compound & space group & case & functional & remark & result \\
\hline
Ca1 Ga4(100) slab & I4/mmm & 6.5 Å film & GGA-PBEsol & - & density of states within about 0.2 eV of the Fermi level 0.555 states/eV per atom \\
Os2 Th1 & Fd3̄m & Pt_Os, 1 in 16 & r²SCAN+rVV10 & - & density of states within about 0.4 eV of the Fermi level 0.896 states/eV per atom \\
CsRbCd2P2 & P-3m1 & neutral Cs-on-Rb antisite, 24-atom cell, from the pure elements & PET-OMat-S (machine-learned potential) & - & formation energy 0.07 eV \\
Al3 Pd1 Sr1 & I4mm & - & mBEEF & - & density of states within about 0.2 eV of the Fermi level 0.412 states/eV per atom \\
Cd3 Pb1 S1 Se3 & Cm & - & GGA-PBEsol & - & shear modulus (Hill average) 10.24 GPa; Young's modulus (Hill average) 28.10 GPa; highest zone-centre vibration of the computed cell 290.1 cm⁻¹; energy of mixing from PbCd3S4 and PbCd3Se4 in the Cm structure -2.936 meV/atom; Poisson's ratio (Hill average) 0.371; longitudinal speed of sound in a polycrystal 2.872 km/s \\
Ag2 Cd1 I4(101) slab & I4̄2m & 11.3 Å film & DFT-LDA & - & ionization potential 6.19 eV \\
Co1 Pt2(001) slab & Cmcm & 9.5 Å film & r²SCAN & - & work function 5.23 eV \\
F6 Rb2 Rh1(112̄0) slab & P3̄m1 & 8.8 Å film & PBEsol+DMFT & - & largest lasting moment of a d shell in the paramagnet 0.901 μB; largest instantaneous moment of a d shell 1.355 μB; mass enhancement of the quasiparticles 1.001 \\
As1 B3 In3 P5 & P3m1 & Si_B (next to 3 As and 1 P), 1 in 9 & DFT-LDA & doubtful: it includes the strain energy of another functional's geometry & substitution energy -0.38 eV \\
I4 O1 Rb1 V1 & C2/m & - & r²SCAN+D3(BJ) & - & volume 32.6 Å³ per atom \\
C2 Mn1 Pt1 V4 & Immm & - & HSE & - & density of states within about 0.4 eV of the Fermi level 0.312 states/eV per atom \\
Rh2Pd13 & P-1 & - & SevenNet-l3i5 (machine-learned potential) & - & volume 15.3 Å³ per atom \\
Ba2 H2 S1(101̄1) slab & P3̄m1 & 10.2 Å film & PET-OMAD-S (machine-learned potential) & - & surface energy 0.69 J/m² \\
Pt2 Si3(101̄0) slab & P6₃/mmc & 6.8 Å film & DFT-LDA & doubtful: it includes the strain energy of another functional's geometry & surface energy 2.13 J/m² \\
Ag5 Pd2 & P1̄ & - & r²SCAN+SOC & - & density of states within about 0.4 eV of the Fermi level 0.268 states/eV per atom \\
VMnNi14 & P4/mmm & neutral B interstitial, 32-atom cell, from the pure elements & N12 & doubtful: it includes the strain energy of another functional's geometry & formation energy -0.73 eV \\